Simulation summary

regular Si atom (as a self-trapping site) near the interface of SiO2 on Si(110), 4.4 Å into the amorphous SiO2 from interface 1, at a site bonded to 4 O, Fermi level at the VBM of Si / DFT (r2SCAN) (remark: one site in one model; not checked against measurements) / formation energy from the neutral site as built, charge 0 0.00 eV
first transition state in the aqueous cleavage of the Si-O bond of Si(CF3)(OH)2-OSiH3 (a cluster model of a low-k film or a silane's monolayer) by H3PO4, 3 further explicit waters, etchant at 1 mol/L, associative path; at this point: Si-O forms / ωB97M-V/SMD//B3LYP-D4 / Wiberg bond index (WBI) for the Si-O bond to the departing group 0.71 / intrinsic atomic orbital partial charge on the central silicon atom 1.75 e / leaving-oxygen IAO charge -1.01 e / Wiberg bond index (WBI) for the incipient Si–O bond 0.20
an O vacancy near the interface of amorphous Al2O3 on monolayer WSe2, 1.7 Å into the amorphous Al2O3 from interface 1 / TASK (remark: one site in one model; a metastable level in HSE06; the same calculation in HSE06 missed its lab check) / thermodynamic charge transition level ε(+1/0) relative to the valence band maximum of monolayer WSe2 0.39 eV
pristine Cu(111) surface, reaction OH* → O* + H* (ligand's decomposition on a metal; following H2O → OH* + H), lateral cell area of 0.88 nm² / rev-vdW-DF2//r²SCAN+rVV10 (remark: not checked against measurements) / activation barrier 1.63 eV / reverse activation barrier E_a(rev) 0.94 eV
an O vacancy in amorphous In-Ga-Zn oxide (In:Ga:Zn = 2:1:2) / DD-PBE0 (remark: a learned potential made the glass; not checked against measurements; leaves out sites that trap nothing; some of its traps are shallow in r2SCAN, and may ionise in a larger cell) / std. dev. of ε(+2/0) across sites, each charge state taken after any hop to lower energy 0.36 eV
amorphous indium gallium zinc oxide with an atomic ratio of In:Ga:Zn = 3:1:2, Zn atom (bonded to 4 O; 3.48 Å from the defect) at an O vacancy with one H 3.6 Å away (charge -1; as H on metal; the missing O was bonded to 3 In and 1 Ga; the metals nearest to the vacant site are Zn at 1.5 Å, Ga at 1.6 Å, In at 2.5 Å, Zn at 2.8 Å and Zn at 3.5 Å) / HSE06 on r²SCAN geometries (remark: such values missed their lab check; a learned potential made the glass; it may ionize in a larger cell; metals trap two of the electrons, and in HSE06 such forms are almost never as stable as charge +1) / QCC C_Q for Zn-67 17.2 MHz
aminated monoclinic HfO2(001), with 3.8 bridging NH2 and 3.8 bridging OH per nm², N atom (bonded to 2 H and N, and to Hf of the surface; donating an H bond to O) of intact adsorbed N2H4, coverage 0.95 per nm² / r²SCAN ΔSCF on r²SCAN+rVV10 geometries (remark: not checked against measurements; the surface is metastable, as it has a lower form) / ΔE_B(N 1s) relative to N coordinated by 2 H and one N in N2H4 gas -0.59 eV / initial-state contribution to the N 1s core-level shift relative to N bonded to 2 H and N in gas-phase N2H4 1.33 eV / N 1s BE shift due to final-state effects (ref. N bound to 2 H and N in N2H4 vapour) -1.92 eV
bare (110) face of GaAs, surface Ga atom (bonded to 3 As, and to N of the adsorbate; 0.2 Å below the adsorbate-free surface's top heavy atom) beside intact adsorbed Ta(NMe2)5, surface coverage 0.74 nm⁻² / HSE06 ΔSCF on r²SCAN+rVV10 geometries (remark: its lab check passed, but had no case like this; its calibration, in a metal, may not carry over) / Ga 2p3/2 BE (vs. E_vac of the adsorbate-free surface, one-point calibration to experiment) 1121.68 eV
initially bare Rh(111), after adsorbing 5.4 Br per nm², reaction Br(g) → Br(surface), 0.75 nm² cell / r²SCAN+rVV10 (remark: this method missed its lab check; r2SCAN+rVV10's magnetism here may be an artefact) / integral reaction energy at this coverage, averaged from zero coverage -3.54 eV
ZnO (wurtzite), In content 8.33% of cation sites, compensating cation vacancies 4.17% of cation sites, 0 GPa, one Zn42In4O48 quasirandom supercell, spatially uniform +P to −P switching through P6_3/mmc / DFT (PBEsol) (remark: not checked against measurements) / polarization reversal barrier 80.6 meV per formula unit / energy offset of the reversed-polarization state from the starting state, without dopant migration -4.5 meV per formula unit / spontaneous polarization P_s (half the switched charge along c) 78.6 μC/cm²
B- and P-doped silica glass with B:P:Si = 3:2:14 (simulated as Si28B6P4O75), reaction P-O + HCl → P-Cl + H-O of one molecule with one P-O bond, P–O scission at a site chosen as representative, 1.56 Å bond, target P bound to 4 O, leaving-group O shared by 1 P and 1 Si with a bridging angle of 138° / rev-vdW-DF2 on r²SCAN+rVV10 geometries (remark: not checked against measurements; the glass is a bond-switching model) / energy of the unreacted molecule adjacent to the bond vs. the isolated molecule and guest-free glass -0.41 eV
ZnMgO2 [Pmc21], Re incorporated on the Mg sublattice (Re_Mg), alloy with ordered site occupancies / DD-RSH-CAM / luminescence band width at room temperature for capture of a hole by the defect with charge +2 0.71 eV
elementary step N2O* → N2* + O* on PF3-covered Ru(0001) with 2.9 preadsorbed PF3 per nm², lateral cell area: 1.02 nm² / RPBE//rev-vdW-DF2 / barrier height from the adsorbed reactant to the transition state 0.01 eV / activation barrier for the back reaction starting from separately adsorbed products 3.21 eV / apparent activation energy relative to the gas-phase reactant 0.11 eV / transition-state energy relative to that on the clean surface, both referenced to the gas phase 0.23 eV
amorphous In-Ga mixed oxide with a molar In-to-Ga ratio of 2:1, O atom (of a hydroxyl; neighbours In at 2.22 Å (which has 5 O), Ga at 2.22 Å (6 O), In at 2.43 Å (6 O); H at 0.971 Å; 0.97 Å from the defect) at interstitial H (charge +1; as a hydroxyl; nearest metals In at 2.6 Å, Ga at 2.6 Å, In at 2.7 Å, In at 2.8 Å and In at 3.5 Å), smeared by 1 eV, energy axis anchored to the peak position measured for ZnO / LAK with a full core hole on r²SCAN geometries (remark: such values missed their lab check; a learned potential made the glass) / onset energy of the oxygen K-edge NEXAFS spectrum at the 0.25 Mb level 533.10 eV / absorption-weighted mean photon energy ⟨E⟩ at the O K edge from 528 to 548 eV 538.90 eV / X-ray energy at which the O K-edge absorption has its only peak 535.1 eV
sulfur-doped 4H-SiC (P6_3mc) with [S_Si] = 7.6×10²⁰ cm⁻³ (1.56% of that sublattice), neutral dopants in a periodic supercell, hexagonal site with 4 C neighbours, lattice fixed at the undoped host's r2SCAN values, site symmetry m, without spin-orbit coupling / TASK on r²SCAN geometries (remark: not checked against measurements; another form is close in energy, and other methods may prefer it; one dopant per cell can't show mixed charge states) / number of itinerant carriers in the host bands per dopant 0.00
Ir [Fm-3m], cobalt impurity atom on the (111) facet, vicinal (332) face without reconstruction, 12.5 Å terraces separated by close-packed B ledges (triangular microfacets), one Co solute per 8.1 Å of ledge, replacing an outermost-layer Ir atom at the foot of the ledge / RPBE on rescaled PBEsol geometries / Co site moment, m(Co) 1.6 μB